Formula  Space group  Case  Theory  Remark  Result
H–I pair (neutral atoms, isolated)  -  lowest-energy electronic state found  scalar-relativistic r2SCAN  -  HOMO energy at 0.6 Å -7.91 eV; HOMO energy at 0.7 Å -7.70 eV; HOMO energy at 0.8 Å -7.53 eV; HOMO energy at 0.9 Å -7.41 eV; HOMO energy at 1 Å -7.33 eV; HOMO energy at 1.1 Å -7.27 eV
Ni at the Σ11 (113)[1-10] symmetric tilt grain boundary in fcc Rh  -  one solute atom per 0.84 nm²  GGA-PBEsol  only its sign in r2SCAN was checked against measurements  Rice-Wang embrittlement energy per solute atom, signed negative for embrittlers and positive for cohesion enhancers, solute at its lowest-energy site on either fracture surface -0.22 eV
single Pt-for-Co substitution 3.0 Å under the mixed Co–Si termination of CoSi(100)  -  -  RPBE on rescaled rev-vdW-DF2 geometries  the same calculation in rev-vdW-DF2 missed its lab check on pure metals; the clean slab may be magnetic  Pt-on-Co substitutional formation energy E$_{form}$ with chemical potentials from the elemental solids (Co ferromagnetic) 0.40 eV
a free-standing (001) film of 4 cation layers cut from brookite (Pbca) TiO2  -  indexed on a 9.2 × 5.4 × 5.1 Å cell, bare  LDA on r2SCAN+rVV10 geometries  not checked against measurements; these methods wrongly put other TiO2 phases below rutile  excess energy over the rutile-type (P42/mnm) bulk crystal 487.8 meV per cation; ΔE$_{bulk}$ of the parent crystal vs. rutile (P42/mnm) -31.7 meV per cation
e + Ge(SH) → Ge+ + SH- + e (ion-pair production, gas phase)  -  -  r2SCAN-D4//ωB97X-D3(BJ)  not checked against measurements  thermochemical reaction threshold ΔE(0 K) 9.18 eV
[GeCl(OH)$_4$]⁻ in aqueous solution  -  trigonal bipyramid, spin singlet  B3LYP-D4/C-PCM with no outer waters  -  largest harmonic vibrational wave number ν̃ 3805 cm-1
Si-I  -  substitutional chromium, uncharged, 2 unpaired e⁻  HSE06 (partly with r2SCAN force constants) + T-matrix and Boltzmann transport  the same calculation in r2SCAN missed its lab check; leaves out scattering by the defect's spin or reorientation; from a small supercell, whose images affect the defect strongly  phonon thermal conductivity at 300 K and a defect density of 1 × 10¹⁷ cm⁻³ 173 W/(m·K); κ$_L$ at 300 K with 1 × 10¹⁸ defects/cm³ 168 W/(m·K); 300 K lattice thermal conductivity at a defect density of 1E19 cm-3 143 W/(m·K); κ$_{latt}$(300 K) at a defect concentration of 1×10²⁰ cm⁻³ 83.2 W/(m·K); 300 K lattice thermal conductivity at a defect density of 1E21 cm-3 31.3 W/(m·K)
Mo  Im$\bar{3}$m, no. 229  substitutional boron  RPBE  not checked against measurements  defect formation energy relative to the lowest-energy B site 0.44 eV
bare Si0.5Ge0.5(100), with buckled dimers (p(2×2)) versus amorphous SiO2 with 4.1 OH per nm²  -  initial uptake of PH3 with no inhibitor, under 10 Pa of precursor  transition-state theory on r2SCAN+rVV10 (no better than guessing on published processes)  this method missed its lab check on sticking probabilities; first steps on ideal surfaces, not a film's selectivity; one patch of a glass that a learned potential made; the limits are for a further step that takes 1 s or no time; the slab has a lower form; this approach missed its lab check on selectivity; uptake on bare SiGe may be too low  lower bound on log10 S at 400 °C (S being the uptake rate on bare SiGe divided by that on SiO$_2$) 13.9; lower bound on log10 S at 500 °C (S being the uptake rate on bare SiGe divided by that on SiO$_2$) 10.4; lower bound on log10 S at 600 °C (S being the uptake rate on bare SiGe divided by that on SiO$_2$) 7.7; upper bound on the base-10 logarithm of the ratio of the uptake rate on adsorbate-free SiGe to that on SiO$_2$ at 400 °C 21.5; upper bound on the base-10 logarithm of the ratio of the uptake rate on adsorbate-free SiGe to that on SiO$_2$ at 500 °C 19.8; upper bound on the base-10 logarithm of the ratio of the uptake rate on adsorbate-free SiGe to that on SiO$_2$ at 600 °C 17.9
β-Ga$_2$O$_3$  C2/m, no. 12  interstitial oxygen, -1 charge state, S = 1/2, near-Ci symmetry  HSE06 hybrid DFT  this charge is never the stable one  integrated spin density summed over all Ga sites -0.03 electrons; integrated spin density summed over all O sites 1.03 electrons
H$_2$O-adsorbed α-cristobalite SiO$_2$ (101) surface, 4.9 single silanol groups/nm²  -  associative (non-dissociative) adsorption at 0.61 nm⁻²  RPBE-D3//r2SCAN+rVV10  the same calculation in r2SCAN+rVV10 missed its lab check  adsorbate binding energy E$_b$ (more negative = stronger binding) -0.58 eV
gas-phase dissociative ionization e⁻ + MoCl4(NCMe) → MoCl4 + MeCN⁺ + 2 e⁻  -  NCMe: acetonitrile  B2GP-PLYP-D3(BJ)//ωB97X-D3(BJ)  not checked against measurements  thermochemical reaction threshold ΔE(0 K) 12.94 eV
gas-phase dissociative ionization e⁻ + WF6(NHMe2) → WF5(NHMe2)⁺ + F + 2 e⁻  -  -  B2GP-PLYP-D3(BJ)//ωB97X-D3(BJ)  not checked against measurements  thermochemical reaction threshold ΔE(0 K) 11.66 eV
gas-phase ion-pair formation e⁻ + BMe2(OMe) → BMe2⁺ + OCH3⁻ + e⁻  -  -  CCSD(T)//ωB97X-D3(BJ)  not checked against measurements  thermochemical reaction threshold ΔE(0 K) 10.43 eV
Sc–Kr pair (neutral atoms, isolated)  -  lowest potential curve found, separated-atom asymptote set to zero  scalar-relativistic ωB97M-V  not checked against measurements  V(r = 0.6 Å) 765.5 eV; V(r = 0.7 Å) 478.5 eV; V(r = 0.8 Å) 311.5 eV; V(r = 0.9 Å) 204.8 eV; V(r = 1 Å) 135.7 eV; V(r = 1.1 Å) 92.72 eV
the aqueous cleavage of the Si-N bond of Si(NH2)3-NHSi(OH)3 (a cluster model of silicon nitride) by HF  -  3 further explicit waters, etchant at 1 mol/L, associative path  ωB97M-V/SMD//B3LYP-D4  this method missed its lab check  ΔG(separated reactants → reactant complex) at 25 °C -14.5 kJ/mol; relative Gibbs energy of TS1 (Si-F formation, 25 °C, separated reactants taken as zero) 4.9 kJ/mol; Gibbs energy change from the separated reactants to the first intermediate (adduct) at 25 °C -46.8 kJ/mol; ΔG(separated reactants → TS2) at 25 °C (H transfer) -5.4 kJ/mol; G(INT2, adduct) − G(separated reactants) at 25 °C -31.5 kJ/mol; Gibbs free energy of TS3 (H transfer) relative to the separated reactants at 25 °C -8.4 kJ/mol
three-Ga-backed As dangling-bond trap near the HfO$_2$-on-GaAs(110) interface  -  0.9 Å into the GaAs from interface 1, the upper (110) face of GaAs against HfO2, Fermi level at the VBM of GaAs, against H2 molecules  HISS  one site in one model; not checked against measurements  E$_{form}$(q = -1) with respect to the H-passivated site 0.33 eV
monoclinic ZrO$_2$  -  substitutional germanium on the zirconium site, charge -1, spin 1/2, about C1 symmetry, nucleus: Zr with 7 O at 2.04 to 2.28 Å, 3.65 Å from the atom with the most spin  r2SCAN on HSE06 geometries  this charge is never the stable one  ⁹¹Zr nuclear quadrupole coupling constant (NQCC) -21.6 MHz; Voronoi spin population of the atom 0.012 electrons
amorphous indium gallium zinc oxide with an atomic ratio of In:Ga:Zn = 1:1:4  -  O atom (bonded to 1 Ga and 3 Zn; 2.85 Å from the defect) at an O vacancy (charge +2; the missing O was bonded to 1 In and 3 Zn; nearest metals Zn at 2.0 Å, Zn at 2.3 Å, In at 2.4 Å, Zn at 2.6 Å and Zn at 3.3 Å)  r2SCAN meta-GGA  such values missed their lab check; a learned potential made the glass  nuclear quadrupole coupling constant C_Q of ¹⁷O -2.41 MHz; asymmetry parameter of the nuclear quadrupole interaction 0.47
4-monolayer-thick MoS$_2$ film stacked AbA/BcB/AbA/BcB from bottom to top  -  anion positions in capital letters, lowest atomic plane first  HSE06 on r2SCAN+rVV10 geometries  not checked against measurements  site-averaged electrostatic potential difference φ_2 − φ_1 (layers indexed bottom to top) -42.2 mV; site-averaged electrostatic potential difference φ_3 − φ_2 (layers indexed bottom to top) 49.8 mV; site-averaged electrostatic potential difference φ_4 − φ_3 (layers indexed bottom to top) -56.2 mV
OH/H-terminated GaN(10$\bar{1}$0) (one OH per surface Ga, one H per surface N)  -  etch step *Ga + *OH + HCl(g) → *Ga-Cl + H2O(g) (HCl turning OH into H2O), 0.99 nm² supercell  r2SCAN+rVV10  the saddle covers only a later part of the step; so low a frequency is only rough  TS imaginary frequency (lower bound) 89 cm-1
otherwise H-covered Ge(110)  -  band of the antisymmetric deformation of GeH3 bonded to Ge (2 modes per cell) at the reacting site before the step GeH3* → GeH* + H2(g) (at two bonded surface atoms (Ge-GeH3 and Ge-H)), 1.4 nm² cell  r2SCAN+rVV10  not checked against measurements; this method's intensities are noisy on Si and Ge, and weak ones by twofold or more  IR band intensity per simulation cell (electric field along the surface normal) 2.4 km/mol
gas-phase reaction SnH3(CF3) → SnH3 + CF3  -  -  a collision-limit estimate on CCSD(T)//PBE0-D3(BJ)  not checked against measurements  log10(k∞,max/s⁻¹) at 200 °C -12.3; log10(k∞,max/s⁻¹) at 300 °C -7.0; log10(k∞,max/s⁻¹) at 400 °C -3.3
amorphous In2O3  -  In atom (bonded to 6 O and 1 H; to 6 O without the defect; 2.02 Å from the defect) at interstitial H (charge -1; as H on metal; nearest metals In at 1.8 Å, In at 2.0 Å, In at 2.2 Å, In at 3.0 Å and In at 3.4 Å)  r2SCAN meta-GGA  not checked against measurements; a learned potential made the glass; usually not the lowest form at this charge; includes a lasting rearrangement of the glass; without the cell's charged background, about 0.2 eV higher per unit of positive charge; with the core hole its sign may differ  ΔE$_B$(In 1s, initial state) with respect to the pristine-film In average 0.33 eV; initial-state ΔBE(In 1s) vs. the same atom without the defect 0.07 eV
Tc–Ag pair (neutral atoms, isolated)  -  head-on impact, CM-frame energies, lowest electronic state obtained  scalar-relativistic CCSD(T)  not checked against measurements  r$_{min}$(E = 1 eV) 2.078 Å; r$_{min}$(E = 3 eV) 1.937 Å; r$_{min}$(E = 100 eV) 1.160 Å; r$_{min}$(E = 300 eV) 0.923 Å; r$_{min}$(E = 1000 eV) 0.695 Å
MgO  Fm-3m  Pt on Mg's site, in its lowest form at each charge  DD-r2SCAN  not checked against measurements  (2+/+) charge transition level above the VBM 3.66 eV; pressure coefficient of ε(+2/+1) − E$_V$ 3 meV/GPa; pressure dependence of the (+2/+1) level depth below E$_C$, d(E$_C$ − E$_T$)/dP 62 meV/GPa
rock-salt GaN co-doped with 4.17 at.% Zn and 2.08 at.% Ta (cation basis)  -  0 GPa, Ga$_{45}$Zn$_2$TaN$_{48}$ quasirandom supercell, single configuration  GGA-PBEsol  the same calculation in r2SCAN+rVV10 missed its lab check  ΔE relative to wurtzite 801.2 meV per formula unit
O$_3$ on the bare palladium (111) surface  -  associative (non-dissociative) adsorption at 0.95 nm⁻²  vdW-DF2  at best metastable, as a reacted form is lower in r2SCAN+rVV10  minimum O-Pd distance between adsorbate O and surface Pd 2.07 Å
adsorbed MoO$_2$(NH$_2$)Br$_2$ on β-phase Mo$_2$N(001) with a mixed Mo–N termination  -  -  r2SCAN+rVV10//rev-vdW-DF2  the same calculation in rev-vdW-DF2 missed its lab check  E$_f$ [Mo(s)/HBr(g)/NH$_3$(g)/H$_2$O(g)/H$_2$(g) references] -7.05 eV
wurtzite ZnO with Hf on 4.17% of the cation sites and compensating vacancies on 4.17% of the cation sites  -  stress-free, one quasi-random Zn44Hf2O48 cell  r2SCAN meta-GGA  the same calculation in HSE06 missed its lab check  calculated energy gap (counting any defect levels) 1.0 eV
the reaction Al(CH3CH(CH2)CH3)F2* → AlF2* + CH3CH(CH2)CH3* on Al-terminated γ-TiAl(110)  -  -  rev-vdW-DF2  this method missed its lab check; the top lies below the separated reactants or products  transition-state energy relative to the adsorbed reactant 0.57 eV; apparent activation barrier, referenced to the gas-phase reactant -1.47 eV
gas-phase electron–CFBr collision process yielding the CBr⁺ fragment ion, a neutral F atom and 2 free electrons  -  -  r2SCAN-D4//ωB97X-D3(BJ)  -  thermochemical reaction threshold ΔE(0 K) 13.93 eV